Calculated properties

When a free-standing (100) film of 8 cation layers cut from tetragonal (P42/nmc) ZrO2 (indexed on a 3.6 × 3.6 × 5.2 Å cell, with 4 H2O taken up on each face per 37 Å² cell) is calculated with r2SCAN+rVV10 (remark: not checked against measurements), the mean bond length of O bound to 3 cations (at the surface) is 2.09 Å, the mean Bader charge of O bound to 3 cations (at the surface) is -1.30 e, the mean bond length of OH bound to 1 cation (at the surface) is 2.06 Å, the mean Bader charge of OH bound to 1 cation (at the surface) is -0.68 e, the mean bond length of OH bound to 3 cations (at the surface) is 2.32 Å and the mean Bader charge of OH bound to 3 cations (at the surface) is -0.71 e.
We ran r2SCAN+rVV10 on an unsupported 8-cation-layer HfO2 (-101) slab cleaved from the monoclinic P21/c phase (1 H2O adsorbed on each surface per 35 Å² cell) (remark: not checked against measurements) and found that its mean bond length of O bound to 3 cations (at the surface) is 2.09 Å, its mean Bader charge of O bound to 3 cations (at the surface) is -1.31 e, its mean bond length of OH bound to 1 cation (at the surface) is 1.97 Å, its mean Bader charge of OH bound to 1 cation (at the surface) is -0.65 e, its mean bond length of OH bound to 2 cations (at the surface) is 2.18 Å and its mean Bader charge of OH bound to 2 cations (at the surface) is -0.67 e.
When an unsupported 8-cation-layer Hf0.5Zr0.5O2 (011) slab cleaved from the monoclinic P21/c phase (alternating planes of hafnium and zirconium, uptake of 1 H2O per 38 Å² cell on each face) is calculated with r2SCAN+rVV10 (remark: not checked against measurements), the mean bond length of O bound to 3 cations (at the surface) is 2.11 Å, the mean Bader charge of O bound to 3 cations (at the surface) is -1.31 e, the mean bond length of OH bound to 1 cation (at the surface) is 1.96 Å, the mean Bader charge of OH bound to 1 cation (at the surface) is -0.67 e, the mean bond length of OH bound to 2 cations (at the surface) is 2.20 Å and the mean Bader charge of OH bound to 2 cations (at the surface) is -0.69 e.